Simulation summary

Q: What does r2SCAN+rVV10 give for a (111)-oriented surface of Mg-Ti-In compound MgTiIn$_2$ in P4/mmm, no. 123?
A: The work function Φ is 4.24 eV.

Q: What does r2SCAN+rVV10 give for AgMgAlTe$_3$ (silver magnesium aluminum telluride) in Cm, no. 8?
A: The max. principal κ$_L$ (300 K, BTE, r2SCAN) is 2.80 W/(m K).

Q: What does PBEsol give for Li$_2$Sr$_2$Ge$_3$ (lithium strontium germanide) in Cmcm, no. 63?
A: The volume per atom is 22.7 Å³ per atom.

Q: What does HSEsol give for tetragonal Y$_2$Ge$_2$O$_7$?
A: The magnetization M is 0.00 Bohr magnetons per atom.

Task: estimate the phonons at Γ and the response to a field (r2SCAN) result for Cu2AlBSe4 in I-4.
Answer: static relative permittivity supplied to AMSET 9.5 and effective polar-optical-phonon (POP) energy 41 meV

Task: estimate the BSE on r2SCAN result for LiGaW$_2$O$_8$ (lithium gallium tungsten oxide) in P2/c, no. 13.
Answer: linear dichroism in O K-edge XAS 4.95 Mb and Bethe-Salpeter exciton binding energy E$_b$ of the first O 1s absorption peak 2.1 eV

Task: estimate the r2SCAN result for a (111)-oriented surface of Cu$_2$ZnSiSeS$_3$ in Cm, no. 8.
Answer: surface energy γ 0.55 J/m^2

Q: What does r2SCAN+rVV10 give for Cu$_2$InAlTe$_4$ (copper indium aluminum telluride) in I$\bar{4}$, no. 82?
A: The a-axis lattice thermal conductivity at 300 K (r2SCAN, phonon BTE) is 8.46 W/(m K), the phonon thermal conductivity along b at 300 K from r²SCAN Boltzmann transport calculations is 8.46 W/(m K), the r2SCAN BTE lattice thermal conductivity along c at 300 K is 7.88 W/(m K), the Λ at κ$_{cum}$/κ$_L$ = 0.5 (r2SCAN phonon BTE, 300 K) is 183.6 nm, the lattice contribution to the thermal conductivity at 300 K (directional average, single isotope per element, r2SCAN + BTE) is 8.39 W/(m K) and the four-phonon scattering fraction for heat-carrying modes at 300 K from the Boltzmann transport equation with r2SCAN is 16.6 %.

Task: estimate the r2SCAN's bands fitted to HSE06's (with spin-orbit coupling) result for Hf$_3$GeO$_8$ in I$\bar{4}$2m, no. 121.
Answer: E$_g$ of the adopted band structure in HSE06 with spin-orbit interaction 6.36 eV

Q: What does r2SCAN give for NdPr$_{2}$Si$_{2}$ in P4/mbm?
A: The intermediate principal plasma energy normalized to the largest is 0.98, the integrated solar absorptance A$_{sol}$ of an optically flat surface is 48 %, the luminous transmittance in daylight (10 nm film) is 32 %, the −ε$_1$/ε$_2$ at 633 nm is 0.00, the optical reflectivity at a wavelength of 633 nm is 48 % and the polarised reflectance contrast ΔR at 633 nm is 4 points.

Task: estimate the r2SCAN result for a (102)-oriented surface of Sr-Co-Ga compound SrCoGa$_4$ in Pmma, no. 51 (no spin).
Answer: surface energy γ 1.05 J/m^2

Q: What does r2SCAN give for Ag$_2$CdGeSe$_4$ in I$\bar{4}$, no. 82?
A: The ΔE$_f$ is -0.38 eV/atom.

Q: What does r2SCAN give for Li$_2$BeSiS$_4$ in Pc, no. 7?
A: The shear modulus G is 29 GPa and the Young's modulus is 73 GPa.

Task: estimate the r2SCAN+U with the gap of HSE06, with independent particles result for Sr$_2$V$_3$O$_9$ (strontium vanadium oxide) in Cc, no. 9.
Answer: optical constant k of the film at 193 nm 1.10 and film n at 193 nm 2.29

Task: estimate the HSE06 result for ilmenite NaBiO$_3$ in R$\bar{3}$, no. 148.
Answer: theoretical E$_g$ (direct) 2.78 eV

Q: What does r2SCAN+rVV10 give for Li$_5$InS$_4$ (lithium indium sulfide) in Pmmn, no. 59?
A: The a-axis lattice thermal conductivity at 300 K (r2SCAN, phonon BTE) is 3.64 W/(m K), the phonon thermal conductivity along b at 300 K from r²SCAN Boltzmann transport calculations is 2.90 W/(m K), the r2SCAN BTE lattice thermal conductivity along c at 300 K is 2.68 W/(m K), the Λ at κ$_{cum}$/κ$_L$ = 0.5 (r2SCAN phonon BTE, 300 K) is 64.1 nm, the lattice contribution to the thermal conductivity at 300 K (directional average, single isotope per element, r2SCAN + BTE) is 3.09 W/(m K) and the four-phonon scattering fraction for heat-carrying modes at 300 K from the Boltzmann transport equation with r2SCAN is 8.2 %.